Calculated properties

compound & space group & system & method & remark & result \\
\hline
AgLiNi4Zr4 & P4/mbm, no. 127 & - & SOGGA & - & ΔEf -0.31 eV per atom \\
CdMnTe2 & Cm, no. 8 & +2% isotropic strain within the (001) plane & r2SCAN & - & mean atomic volume 34.2 Å³/atom \\
Be4HgTe5 & I-4m2, no. 119 & - & PBEsol & - & mh* (harmonic average over directions) 0.296 m_e; shear modulus (VRH average) 31.67 GPa; Young's modulus E in the Hill approximation 79.97 GPa; single-crystal elastic constant C11 102.6 GPa; single-crystal elastic constant C12 22.20 GPa \\
AuBa4Co & C2/m, no. 12 & - & MACE-MPA-0 (machine-learned potential) & - & mean atomic volume 47.2 Å³/atom \\
Na2Se4SnZn & I-42m, no. 121 & I-42m atomic arrangement with 33% mixed pairs & PBEsol & - & computed E_gap 0.32 eV \\
Cl6GeSr & Fm-3m, no. 225 & - & HSE06 & - & computed lowest direct bandgap 2.996 eV; shear modulus (VRH average) 8.49 GPa; Young's modulus E in the Hill approximation 22.81 GPa; single-crystal elastic constant C11 59.94 GPa; single-crystal elastic constant C12 6.30 GPa; single-crystal elastic constant C44 2.90 GPa \\
InAl3STe5 & Cm & - & HSE06 & - & CBM effective mass 0.31 m_e \\
C10H9NO2 & P21, no. 4 & at 1 GPa & r²SCAN+D3(BJ) & - & lowest zone-center optical phonon frequency (negative if imaginary) 46.56 cm^-1 \\
BiIn & P4/nmm, no. 129 & - & r2SCAN & doubtful: it relaxed to a cell whose proportions differ from the given one's by over 8%; without LO-TO splitting & highest Γ-point phonon frequency 134 cm^-1 \\
AgBa2CuLa2O8 & Amm2, no. 38 & - & r2SCAN & - & cell length a 5.616 Å; unit-cell edge length b 5.634 Å; cell parameter along the c axis 13.09 Å; theoretical density 6.832 g/cc; mean distance to the closest neighbouring atom 2.147 Å \\
Nb3Ru5Cu4 & Pmmm & - & PBEsol & without LO-TO splitting & highest Γ-point phonon frequency 255 cm^-1 \\
1T-MnTe2 & P-3m1, no. 164 & - & r²SCAN-L & - & net magnetic moment μ 1.03 μ_B/atom \\
CsGeH & P21/m, no. 11 & - & PBEsol & - & mh* (harmonic average over directions) 0.902 m_e; shear modulus (VRH average) 6.94 GPa; Young's modulus E in the Hill approximation 17.74 GPa; Poisson's ratio (Voigt–Reuss–Hill average) 0.278; longitudinal sound velocity vl (polycrystalline) 2.300 km/s \\
ordered Sn0.2Ge0.8Se0.6Te0.4 & I4mm, no. 107 & - & LDA & - & mh* (harmonic average over directions) 0.153 m_e \\
TeAsI & P21/m & - & rev-vdW-DF2 & - & ΔEf -0.27 eV per atom \\
CuLuS2SeSr & Cmcm, no. 63 & - & HSE06 & - & computed lowest direct bandgap 2.296 eV \\
N2PU2 & P-3m1, no. 164 & - & HSE06 & doubtful & ΔEf -1.65 eV per atom \\
ordered BaZn3.5Cd0.5 & P-4m2, no. 115 & - & PBEsol & - & mean atomic volume 21.9 Å³/atom \\
PSeYZn & R-3m, no. 166 & - & HSE06+D3 & - & computed lowest direct bandgap 1.667 eV \\
ordered Si0.5Sn0.5 & P-3m1, no. 164 & - & evGW@r²SCAN & doubtful & computed lowest direct bandgap 0.844 eV \\
Sr2OTe & P4/nmm & at 8 GPa & MGGAC & - & computed E_gap 2.37 eV \\
Y2TeS & R-3m & - & PBEsol & - & cell length a 4.030 Å; cell parameter along the c axis 20.53 Å; theoretical density 5.822 g/cc; mean distance to the closest neighbouring atom 2.805 Å \\
Ru3Ta8Zn & P4/mmm, no. 123 & at 12 GPa & HISS+SOC & - & mean density of states in a window of roughly ±0.4 eV centred on EF 0.466 states/eV per atom \\
Br4CdTi2 & C2/m, no. 12 & - & TM & - & computed E_gap 0.00 eV \\